Relaxed structures from a DFT study of the etch step *OH + *OH → *O + H2O(g) (H2O forming from OH and a neighbouring OH; once the site has reacted with 2 HBr) on bare wurtzite ZnO(10-10)

They can include metastable forms, forms that only their symmetry keeps from distorting, and reference structures, such as a clean host or a free molecule. Many lattices were held, and may come from another functional. Learned potentials proposed many of the starting structures, and made any amorphous part.

A slab (1 Br, 1 H, 64 O and 64 Zn atoms), relaxed in r2SCAN+rVV10 with the first 64 atoms held:
130
Lattice="12.9027 0 0 0 10.3924 0 0 0 25" pbc="T T F"
O 1.611 1.972 6
O 4.837 1.972 6
O 8.062 1.972 6
O 11.288 1.972 6
O 1.611 7.168 6
O 4.837 7.168 6
O 8.062 7.168 6
O 11.288 7.168 6
Zn 1.607 0.163 6.344
Zn 4.833 0.163 6.344
Zn 8.059 0.163 6.344
Zn 11.284 0.163 6.344
Zn 1.607 5.359 6.344
Zn 4.833 5.359 6.344
Zn 8.059 5.359 6.344
Zn 11.284 5.359 6.344
Zn 3.224 2.578 6.815
Zn 6.45 2.578 6.815
Zn 9.675 2.578 6.815
Zn 12.901 2.578 6.815
Zn 3.224 7.774 6.815
Zn 6.45 7.774 6.815
Zn 9.675 7.774 6.815
Zn 12.901 7.774 6.815
O 3.22 4.541 6.964
O 6.446 4.541 6.964
O 9.671 4.541 6.964
O 12.897 4.541 6.964
O 3.22 9.737 6.964
O 6.446 9.737 6.964
O 9.671 9.737 6.964
O 12.897 9.737 6.964
O 0.003 1.941 8.765
O 3.228 1.941 8.765
O 6.454 1.941 8.765
O 9.68 1.941 8.765
O 0.003 7.137 8.765
O 3.228 7.137 8.765
O 6.454 7.137 8.765
O 9.68 7.137 8.765
Zn -0.001 5.179 8.878
Zn 3.225 5.179 8.878
Zn 6.45 5.179 8.878
Zn 9.676 5.179 8.878
Zn -0.001 10.376 8.878
Zn 3.225 10.376 8.878
Zn 6.45 10.376 8.878
Zn 9.676 10.376 8.878
Zn 1.616 2.556 9.675
Zn 4.841 2.556 9.675
Zn 8.067 2.556 9.675
Zn 11.293 2.556 9.675
Zn 1.616 7.752 9.675
Zn 4.841 7.752 9.675
Zn 8.067 7.752 9.675
Zn 11.293 7.752 9.675
O 1.612 4.53 9.758
O 4.838 4.53 9.758
O 8.064 4.53 9.758
O 11.289 4.53 9.758
O 1.612 9.726 9.758
O 4.838 9.726 9.758
O 8.064 9.726 9.758
O 11.289 9.726 9.758
O 1.616 1.943 11.569
O 4.854 1.934 11.56
O 8.067 1.929 11.561
O 11.281 1.934 11.559
Zn 1.616 5.169 11.628
Zn 4.843 5.166 11.639
Zn 11.295 5.165 11.639
O 1.613 7.13 11.552
O 4.819 7.136 11.572
O 8.066 7.129 11.571
O 11.312 7.134 11.571
Zn 4.859 10.344 11.641
Zn 8.065 10.341 11.646
Zn 11.273 10.345 11.64
Zn 1.616 10.351 11.638
Zn 8.068 5.153 11.651
Zn 3.243 2.567 12.437
Zn 12.892 2.564 12.439
Zn 6.463 2.581 12.453
Zn 9.673 2.581 12.451
Zn 0.031 7.791 12.493
Zn 3.193 7.79 12.492
Zn 6.44 7.763 12.463
Zn 9.691 7.762 12.462
O 3.236 9.751 12.528
O 12.896 9.751 12.528
O 0.016 4.529 12.565
O 3.217 4.531 12.564
O 6.447 4.543 12.572
O 9.689 4.542 12.57
O 6.459 9.725 12.563
O 9.673 9.724 12.561
O 3.261 1.921 14.356
O 6.461 1.926 14.362
O 9.671 1.925 14.36
O 12.868 1.919 14.357
Zn 3.304 5.24 14.428
Zn 12.828 5.239 14.428
O 6.438 7.131 14.383
O 9.692 7.129 14.383
O 0.049 7.165 14.375
O 3.178 7.167 14.375
Zn 6.45 5.169 14.534
Zn 9.683 5.167 14.531
Zn 3.234 10.303 14.48
Zn 6.456 10.346 14.515
Zn 9.674 10.345 14.512
Zn 12.894 10.301 14.481
Zn 1.613 2.543 14.977
Zn 4.863 2.742 15.003
Zn 8.067 2.743 14.997
Zn 11.267 2.74 15.004
Zn 4.805 7.937 15.02
Zn 8.067 7.937 15
Zn 11.324 7.931 15.025
O 1.615 4.456 15.285
O 4.818 4.554 15.343
O 8.067 4.555 15.34
O 11.314 4.552 15.344
O 1.613 9.773 15.278
O 4.846 9.758 15.335
O 8.065 9.75 15.341
O 11.283 9.754 15.334
Zn 1.613 7.889 15.475
H 1.614 4.863 16.189
Br 1.603 6.671 17.495

A slab (2 Br, 2 H, 64 O and 64 Zn atoms), relaxed in r2SCAN+rVV10 with the first 64 atoms held:
132
Lattice="12.9027 0 0 0 10.3924 0 0 0 25" pbc="T T F"
O 1.611 1.972 6
O 4.837 1.972 6
O 8.062 1.972 6
O 11.288 1.972 6
O 1.611 7.168 6
O 4.837 7.168 6
O 8.062 7.168 6
O 11.288 7.168 6
Zn 1.607 0.163 6.344
Zn 4.833 0.163 6.344
Zn 8.059 0.163 6.344
Zn 11.284 0.163 6.344
Zn 1.607 5.359 6.344
Zn 4.833 5.359 6.344
Zn 8.059 5.359 6.344
Zn 11.284 5.359 6.344
Zn 3.224 2.578 6.815
Zn 6.45 2.578 6.815
Zn 9.675 2.578 6.815
Zn 12.901 2.578 6.815
Zn 3.224 7.774 6.815
Zn 6.45 7.774 6.815
Zn 9.675 7.774 6.815
Zn 12.901 7.774 6.815
O 3.22 4.541 6.964
O 6.446 4.541 6.964
O 9.671 4.541 6.964
O 12.897 4.541 6.964
O 3.22 9.737 6.964
O 6.446 9.737 6.964
O 9.671 9.737 6.964
O 12.897 9.737 6.964
O 0.003 1.941 8.765
O 3.228 1.941 8.765
O 6.454 1.941 8.765
O 9.68 1.941 8.765
O 0.003 7.137 8.765
O 3.228 7.137 8.765
O 6.454 7.137 8.765
O 9.68 7.137 8.765
Zn -0.001 5.179 8.878
Zn 3.225 5.179 8.878
Zn 6.45 5.179 8.878
Zn 9.676 5.179 8.878
Zn -0.001 10.376 8.878
Zn 3.225 10.376 8.878
Zn 6.45 10.376 8.878
Zn 9.676 10.376 8.878
Zn 1.616 2.556 9.675
Zn 4.841 2.556 9.675
Zn 8.067 2.556 9.675
Zn 11.293 2.556 9.675
Zn 1.616 7.752 9.675
Zn 4.841 7.752 9.675
Zn 8.067 7.752 9.675
Zn 11.293 7.752 9.675
O 1.612 4.53 9.758
O 4.838 4.53 9.758
O 8.064 4.53 9.758
O 11.289 4.53 9.758
O 1.612 9.726 9.758
O 4.838 9.726 9.758
O 8.064 9.726 9.758
O 11.289 9.726 9.758
O 1.649 1.939 11.543
O 11.261 1.939 11.543
O 1.642 7.129 11.546
O 11.269 7.131 11.548
O 4.821 1.957 11.594
O 8.087 1.956 11.594
Zn 1.633 5.171 11.615
Zn 4.835 5.155 11.646
Zn 8.068 5.157 11.644
Zn 11.275 5.173 11.614
O 4.815 7.134 11.595
O 8.093 7.136 11.594
Zn 1.64 10.359 11.633
Zn 4.841 10.362 11.641
Zn 8.062 10.361 11.64
Zn 11.268 10.358 11.633
Zn 0.004 2.54 12.4
Zn 0.006 7.809 12.394
Zn 3.196 2.557 12.539
Zn 6.455 2.586 12.46
Zn 9.712 2.558 12.536
O 0.002 4.512 12.489
Zn 3.193 7.782 12.535
Zn 6.454 7.767 12.459
Zn 9.715 7.781 12.534
O 6.452 9.733 12.548
O 0.003 9.754 12.475
O 3.212 4.535 12.589
O 9.694 4.537 12.583
O 6.453 4.552 12.58
O 3.24 9.744 12.564
O 9.666 9.743 12.558
O 0.008 1.927 14.225
O 0.007 7.11 14.199
Zn 0.012 5.199 14.292
O 6.454 1.943 14.383
O 6.457 7.131 14.395
Zn 0.006 10.328 14.412
O 3.158 1.961 14.474
O 9.758 1.961 14.47
Zn 3.302 5.193 14.458
Zn 6.462 5.157 14.542
Zn 9.616 5.189 14.453
O 3.144 7.139 14.469
O 9.765 7.136 14.467
Zn 3.217 10.337 14.515
Zn 9.697 10.339 14.503
Zn 6.453 10.352 14.492
Zn 4.824 2.717 15.021
Zn 8.088 2.707 15.021
Zn 4.812 7.935 15.002
Zn 8.101 7.942 15.001
O 1.593 4.477 15.313
O 11.326 4.48 15.307
Zn 1.477 7.877 15.302
Zn 11.432 7.874 15.299
O 1.598 9.749 15.278
O 11.313 9.746 15.27
O 4.845 9.757 15.32
O 8.068 9.764 15.314
Zn 1.501 2.416 15.364
Zn 11.414 2.419 15.359
O 4.835 4.543 15.364
O 8.085 4.534 15.36
H 1.476 4.821 16.214
H 11.437 4.824 16.208
Br 12.9 6.994 17.229
Br 0.004 2.238 17.337

A slab (2 Br, 2 H, 64 O and 64 Zn atoms), relaxed in r2SCAN+rVV10 with the first 64 atoms held:
132
Lattice="12.9027 0 0 0 10.3924 0 0 0 25" pbc="T T F"
O 1.611 1.972 6
O 4.837 1.972 6
O 8.062 1.972 6
O 11.288 1.972 6
O 1.611 7.168 6
O 4.837 7.168 6
O 8.062 7.168 6
O 11.288 7.168 6
Zn 1.607 0.163 6.344
Zn 4.833 0.163 6.344
Zn 8.059 0.163 6.344
Zn 11.284 0.163 6.344
Zn 1.607 5.359 6.344
Zn 4.833 5.359 6.344
Zn 8.059 5.359 6.344
Zn 11.284 5.359 6.344
Zn 3.224 2.578 6.815
Zn 6.45 2.578 6.815
Zn 9.675 2.578 6.815
Zn 12.901 2.578 6.815
Zn 3.224 7.774 6.815
Zn 6.45 7.774 6.815
Zn 9.675 7.774 6.815
Zn 12.901 7.774 6.815
O 3.22 4.541 6.964
O 6.446 4.541 6.964
O 9.671 4.541 6.964
O 12.897 4.541 6.964
O 3.22 9.737 6.964
O 6.446 9.737 6.964
O 9.671 9.737 6.964
O 12.897 9.737 6.964
O 0.003 1.941 8.765
O 3.228 1.941 8.765
O 6.454 1.941 8.765
O 9.68 1.941 8.765
O 0.003 7.137 8.765
O 3.228 7.137 8.765
O 6.454 7.137 8.765
O 9.68 7.137 8.765
Zn -0.001 5.179 8.878
Zn 3.225 5.179 8.878
Zn 6.45 5.179 8.878
Zn 9.676 5.179 8.878
Zn -0.001 10.376 8.878
Zn 3.225 10.376 8.878
Zn 6.45 10.376 8.878
Zn 9.676 10.376 8.878
Zn 1.616 2.556 9.675
Zn 4.841 2.556 9.675
Zn 8.067 2.556 9.675
Zn 11.293 2.556 9.675
Zn 1.616 7.752 9.675
Zn 4.841 7.752 9.675
Zn 8.067 7.752 9.675
Zn 11.293 7.752 9.675
O 1.612 4.53 9.758
O 4.838 4.53 9.758
O 8.064 4.53 9.758
O 11.289 4.53 9.758
O 1.612 9.726 9.758
O 4.838 9.726 9.758
O 8.064 9.726 9.758
O 11.289 9.726 9.758
O 1.635 7.107 11.546
O 11.275 7.123 11.54
O 4.843 1.94 11.579
O 1.606 1.966 11.576
O 8.094 1.973 11.587
O 11.274 1.958 11.56
Zn 1.636 5.138 11.636
Zn 8.073 5.15 11.644
Zn 11.296 5.165 11.62
O 4.813 7.145 11.591
O 8.076 7.129 11.589
Zn 1.666 10.385 11.612
Zn 8.028 10.387 11.614
Zn 11.273 10.383 11.613
Zn 4.841 5.165 11.653
Zn 4.832 10.346 11.651
Zn 0.01 7.787 12.389
O 0.013 9.744 12.424
Zn 12.869 2.55 12.511
Zn 3.224 2.576 12.489
Zn 6.461 2.582 12.477
Zn 9.714 2.592 12.542
O 12.892 4.525 12.547
Zn 3.185 7.761 12.542
Zn 6.444 7.779 12.46
Zn 9.707 7.763 12.49
O 9.653 9.72 12.466
O 3.233 4.543 12.587
O 6.463 4.548 12.571
O 9.709 4.578 12.618
O 3.228 9.731 12.572
O 6.453 9.746 12.57
O 12.834 7.189 14.236
Zn 0.161 5.273 14.343
Zn 0.159 10.285 14.302
Zn 9.528 10.326 14.329
O 3.203 1.927 14.402
O 9.705 1.932 14.403
O 12.884 1.895 14.369
O 6.481 1.962 14.403
O 6.432 7.129 14.384
Zn 3.231 5.165 14.549
Zn 6.453 5.154 14.529
Zn 9.608 5.288 14.454
O 3.127 7.137 14.469
O 9.765 7.241 14.46
Zn 3.213 10.332 14.537
Zn 6.432 10.379 14.529
Zn 1.553 2.713 15.041
Zn 4.828 2.729 15.009
Zn 4.785 7.926 15.011
Zn 8.046 7.928 15.015
Zn 8.121 2.754 15.05
O 11.286 9.985 15.127
O 1.585 4.544 15.333
O 4.847 4.547 15.348
O 8.104 4.59 15.348
Zn 1.469 7.826 15.328
Zn 11.377 8.078 15.289
O 1.613 9.702 15.328
O 4.84 9.745 15.343
O 8.046 9.748 15.344
Zn 11.311 1.562 15.538
O 11.346 4.937 15.617
H 11.334 4.119 16.208
H 11.577 5.658 16.262
Br 12.628 7.367 17.299
Br 11.335 2.564 17.62

A slab (2 Br, 63 O and 64 Zn atoms), relaxed in r2SCAN+rVV10 with the first 64 atoms held:
129
Lattice="12.9027 0 0 0 10.3924 0 0 0 25" pbc="T T F"
O 1.611 1.972 6
O 4.837 1.972 6
O 8.062 1.972 6
O 11.288 1.972 6
O 1.611 7.168 6
O 4.837 7.168 6
O 8.062 7.168 6
O 11.288 7.168 6
Zn 1.607 0.163 6.344
Zn 4.833 0.163 6.344
Zn 8.059 0.163 6.344
Zn 11.284 0.163 6.344
Zn 1.607 5.359 6.344
Zn 4.833 5.359 6.344
Zn 8.059 5.359 6.344
Zn 11.284 5.359 6.344
Zn 3.224 2.578 6.815
Zn 6.45 2.578 6.815
Zn 9.676 2.578 6.815
Zn 12.901 2.578 6.815
Zn 3.224 7.774 6.815
Zn 6.45 7.774 6.815
Zn 9.676 7.774 6.815
Zn 12.901 7.774 6.815
O 3.22 4.541 6.964
O 6.446 4.541 6.964
O 9.672 4.541 6.964
O 12.897 4.541 6.964
O 3.22 9.737 6.964
O 6.446 9.737 6.964
O 9.672 9.737 6.964
O 12.897 9.737 6.964
O 0.003 1.941 8.765
O 3.228 1.941 8.765
O 6.454 1.941 8.765
O 9.68 1.941 8.765
O 0.003 7.137 8.765
O 3.228 7.137 8.765
O 6.454 7.137 8.765
O 9.68 7.137 8.765
Zn -0.001 5.179 8.878
Zn 3.225 5.179 8.878
Zn 6.45 5.179 8.878
Zn 9.676 5.179 8.878
Zn -0.001 10.376 8.878
Zn 3.225 10.376 8.878
Zn 6.45 10.376 8.878
Zn 9.676 10.376 8.878
Zn 1.616 2.556 9.675
Zn 4.841 2.556 9.675
Zn 8.067 2.556 9.675
Zn 11.293 2.556 9.675
Zn 1.616 7.752 9.675
Zn 4.841 7.752 9.675
Zn 8.067 7.752 9.675
Zn 11.293 7.752 9.675
O 1.612 4.53 9.758
O 4.838 4.53 9.758
O 8.064 4.53 9.758
O 11.289 4.53 9.758
O 1.612 9.726 9.758
O 4.838 9.726 9.758
O 8.064 9.726 9.758
O 11.289 9.726 9.758
O 1.636 7.118 11.541
O 8.07 1.927 11.563
O 1.633 1.955 11.569
O 4.834 1.955 11.567
O 11.293 1.956 11.562
Zn 11.285 5.145 11.644
Zn 1.606 5.162 11.628
Zn 4.846 5.158 11.643
Zn 8.081 5.172 11.643
O 4.831 7.133 11.597
O 8.103 7.149 11.592
O 11.288 7.111 11.55
Zn 8.071 10.337 11.65
Zn 1.634 10.37 11.623
Zn 4.864 10.367 11.625
Zn 11.259 10.371 11.623
Zn 0.008 7.765 12.426
O 0.001 9.727 12.449
Zn 0.016 2.578 12.466
Zn 3.225 2.601 12.486
Zn 6.462 2.565 12.461
Zn 9.676 2.577 12.467
O 6.458 4.533 12.549
Zn 3.194 7.739 12.519
Zn 6.47 7.785 12.457
Zn 9.737 7.763 12.547
O 3.244 9.699 12.493
O 0.019 4.544 12.588
O 9.68 4.543 12.579
O 3.208 4.578 12.615
O 6.449 9.747 12.572
O 9.679 9.728 12.56
O 3.337 1.874 14.329
O 12.831 1.86 14.304
O 0.097 7.188 14.277
Zn 12.755 10.245 14.341
O 6.448 1.94 14.384
O 9.686 1.919 14.369
Zn 12.806 5.28 14.436
O 6.5 7.133 14.372
Zn 3.384 10.259 14.377
Zn 6.502 5.167 14.486
Zn 9.672 5.186 14.536
Zn 3.268 5.26 14.475
O 9.789 7.149 14.473
O 3.108 7.218 14.501
Zn 9.683 10.33 14.52
Zn 6.457 10.357 14.536
Zn 8.082 2.725 15.004
Zn 11.304 2.75 14.988
Zn 4.848 2.811 14.996
Zn 4.859 7.851 15.029
Zn 8.136 7.941 15.016
Zn 1.621 1.792 15.192
O 1.623 10.084 15.21
O 8.074 4.54 15.35
O 4.853 4.632 15.31
O 11.302 4.561 15.325
O 11.266 9.694 15.315
Zn 11.434 7.815 15.398
Zn 1.514 8.103 15.379
O 4.874 9.673 15.368
O 8.063 9.756 15.35
Br 1.615 4.188 16.071
Br 0.142 7.524 17.339

A slab (2 Br, 63 O and 64 Zn atoms), relaxed in r2SCAN+rVV10 with the first 64 atoms held:
129
Lattice="12.9027 0 0 0 10.3924 0 0 0 25" pbc="T T F"
O 1.611 1.972 6
O 4.837 1.972 6
O 8.062 1.972 6
O 11.288 1.972 6
O 1.611 7.168 6
O 4.837 7.168 6
O 8.062 7.168 6
O 11.288 7.168 6
Zn 1.607 0.163 6.344
Zn 4.833 0.163 6.344
Zn 8.059 0.163 6.344
Zn 11.284 0.163 6.344
Zn 1.607 5.359 6.344
Zn 4.833 5.359 6.344
Zn 8.059 5.359 6.344
Zn 11.284 5.359 6.344
Zn 3.224 2.578 6.815
Zn 6.45 2.578 6.815
Zn 9.675 2.578 6.815
Zn 12.901 2.578 6.815
Zn 3.224 7.774 6.815
Zn 6.45 7.774 6.815
Zn 9.675 7.774 6.815
Zn 12.901 7.774 6.815
O 3.22 4.541 6.964
O 6.446 4.541 6.964
O 9.671 4.541 6.964
O 12.897 4.541 6.964
O 3.22 9.737 6.964
O 6.446 9.737 6.964
O 9.671 9.737 6.964
O 12.897 9.737 6.964
O 0.003 1.941 8.765
O 3.228 1.941 8.765
O 6.454 1.941 8.765
O 9.68 1.941 8.765
O 0.003 7.137 8.765
O 3.228 7.137 8.765
O 6.454 7.137 8.765
O 9.68 7.137 8.765
Zn -0.001 5.179 8.878
Zn 3.225 5.179 8.878
Zn 6.45 5.179 8.878
Zn 9.676 5.179 8.878
Zn -0.001 10.376 8.878
Zn 3.225 10.376 8.878
Zn 6.45 10.376 8.878
Zn 9.676 10.376 8.878
Zn 1.616 2.556 9.675
Zn 4.841 2.556 9.675
Zn 8.067 2.556 9.675
Zn 11.293 2.556 9.675
Zn 1.616 7.752 9.675
Zn 4.841 7.752 9.675
Zn 8.067 7.752 9.675
Zn 11.293 7.752 9.675
O 1.612 4.53 9.758
O 4.838 4.53 9.758
O 8.064 4.53 9.758
O 11.289 4.53 9.758
O 1.612 9.726 9.758
O 4.838 9.726 9.758
O 8.064 9.726 9.758
O 11.289 9.726 9.758
O 1.625 1.937 11.55
O 4.821 1.946 11.588
O 11.282 1.948 11.553
O 8.105 1.973 11.605
Zn 1.636 5.138 11.638
Zn 4.828 5.138 11.647
Zn 8.061 5.138 11.639
Zn 11.272 5.17 11.621
O 1.623 7.113 11.557
O 4.843 7.119 11.558
O 8.071 7.118 11.562
O 11.275 7.136 11.559
Zn 1.632 10.36 11.64
Zn 4.83 10.361 11.644
Zn 8.053 10.387 11.632
Zn 11.306 10.372 11.635
Zn 0.007 2.585 12.448
Zn 0.005 7.762 12.424
Zn 6.452 7.773 12.439
Zn 9.669 7.814 12.43
Zn 3.19 2.548 12.548
Zn 6.45 2.577 12.463
O 12.88 4.562 12.537
Zn 3.232 7.768 12.45
O 0.009 9.711 12.516
O 6.455 9.736 12.548
O 9.674 9.769 12.54
Zn 9.739 2.56 12.561
O 3.227 4.515 12.562
O 6.453 4.54 12.557
O 9.691 4.54 12.591
O 3.231 9.728 12.568
O 0.006 1.949 14.258
O 3.236 7.068 14.346
O 12.881 7.094 14.335
O 6.461 1.941 14.383
Zn 0.144 5.133 14.401
Zn 9.531 5.23 14.423
O 6.458 7.123 14.355
O 9.682 7.176 14.351
Zn 0.074 10.38 14.433
O 3.16 1.935 14.464
O 9.779 1.977 14.506
Zn 3.229 5.088 14.525
Zn 6.413 5.151 14.505
Zn 3.223 10.362 14.534
Zn 6.435 10.365 14.497
Zn 9.656 10.375 14.471
Zn 4.813 2.705 15.026
Zn 8.092 2.716 15.031
Zn 1.62 7.879 14.962
Zn 4.823 7.923 14.975
Zn 8.046 7.977 14.979
Zn 11.316 8.003 14.97
O 1.628 4.486 15.324
O 8.026 4.543 15.326
O 1.616 9.682 15.297
O 4.843 9.733 15.328
O 8.063 9.787 15.325
O 11.313 9.827 15.263
Zn 1.516 2.594 15.391
O 4.843 4.525 15.362
Zn 11.438 2.16 15.519
Br 11.25 4.707 16.111
Br 0.128 1.798 17.348

A slab (2 Br, 63 O and 64 Zn atoms), relaxed in r2SCAN+rVV10 with the first 64 atoms held:
129
Lattice="12.9027 0 0 0 10.3924 0 0 0 25" pbc="T T F"
O 1.611 1.972 6
O 4.837 1.972 6
O 8.062 1.972 6
O 11.288 1.972 6
O 1.611 7.168 6
O 4.837 7.168 6
O 8.062 7.168 6
O 11.288 7.168 6
Zn 1.607 0.163 6.344
Zn 4.833 0.163 6.344
Zn 8.059 0.163 6.344
Zn 11.284 0.163 6.344
Zn 1.607 5.359 6.344
Zn 4.833 5.359 6.344
Zn 8.059 5.359 6.344
Zn 11.284 5.359 6.344
Zn 3.224 2.578 6.815
Zn 6.45 2.578 6.815
Zn 9.675 2.578 6.815
Zn 12.901 2.578 6.815
Zn 3.224 7.774 6.815
Zn 6.45 7.774 6.815
Zn 9.675 7.774 6.815
Zn 12.901 7.774 6.815
O 3.22 4.541 6.964
O 6.446 4.541 6.964
O 9.671 4.541 6.964
O 12.897 4.541 6.964
O 3.22 9.737 6.964
O 6.446 9.737 6.964
O 9.671 9.737 6.964
O 12.897 9.737 6.964
O 0.003 1.941 8.765
O 3.228 1.941 8.765
O 6.454 1.941 8.765
O 9.68 1.941 8.765
O 0.003 7.137 8.765
O 3.228 7.137 8.765
O 6.454 7.137 8.765
O 9.68 7.137 8.765
Zn -0.001 5.179 8.878
Zn 3.225 5.179 8.878
Zn 6.45 5.179 8.878
Zn 9.676 5.179 8.878
Zn -0.001 10.376 8.878
Zn 3.225 10.376 8.878
Zn 6.45 10.376 8.878
Zn 9.676 10.376 8.878
Zn 1.616 2.556 9.675
Zn 4.841 2.556 9.675
Zn 8.067 2.556 9.675
Zn 11.293 2.556 9.675
Zn 1.616 7.752 9.675
Zn 4.841 7.752 9.675
Zn 8.067 7.752 9.675
Zn 11.293 7.752 9.675
O 1.612 4.53 9.758
O 4.838 4.53 9.758
O 8.064 4.53 9.758
O 11.289 4.53 9.758
O 1.612 9.726 9.758
O 4.838 9.726 9.758
O 8.064 9.726 9.758
O 11.289 9.726 9.758
O 1.628 7.111 11.55
O 11.278 7.118 11.54
O 4.848 1.929 11.563
O 1.621 1.956 11.562
O 8.083 1.956 11.567
O 11.282 1.955 11.569
Zn 1.629 5.145 11.644
Zn 4.835 5.174 11.644
Zn 8.07 5.158 11.642
Zn 11.308 5.162 11.629
O 8.084 7.133 11.597
O 4.812 7.151 11.591
Zn 1.652 10.371 11.622
Zn 8.047 10.369 11.625
Zn 11.276 10.37 11.622
Zn 4.842 10.338 11.651
Zn 0.004 7.764 12.425
O 0.006 9.726 12.445
Zn 3.24 2.577 12.464
Zn 6.457 2.569 12.461
Zn 9.692 2.601 12.488
Zn 12.898 2.578 12.466
Zn 9.72 7.74 12.518
Zn 3.178 7.766 12.546
Zn 6.446 7.786 12.456
O 9.666 9.7 12.493
O 3.234 4.543 12.577
O 6.457 4.537 12.55
O 12.895 4.544 12.59
O 9.706 4.579 12.616
O 3.233 9.731 12.559
O 6.463 9.748 12.573
O 0.086 1.857 14.304
O 9.582 1.875 14.329
O 12.817 7.187 14.275
Zn 0.157 10.242 14.338
O 3.234 1.922 14.368
O 6.471 1.946 14.384
Zn 0.108 5.279 14.439
O 6.418 7.138 14.372
Zn 9.53 10.261 14.377
Zn 3.24 5.188 14.533
Zn 6.415 5.172 14.488
Zn 9.642 5.263 14.476
O 3.127 7.15 14.47
O 9.806 7.221 14.501
Zn 3.229 10.333 14.521
Zn 6.457 10.363 14.536
Zn 1.613 2.748 14.984
Zn 4.837 2.734 15.001
Zn 8.074 2.812 14.997
Zn 4.781 7.941 15.017
Zn 8.057 7.86 15.031
Zn 11.297 1.792 15.194
O 11.291 10.081 15.211
O 4.839 4.549 15.347
O 1.613 4.559 15.324
O 8.062 4.632 15.314
O 1.646 9.694 15.313
O 4.851 9.757 15.344
Zn 1.481 7.814 15.396
Zn 11.402 8.102 15.381
O 8.04 9.682 15.371
Br 11.296 4.185 16.075
Br 12.778 7.516 17.336
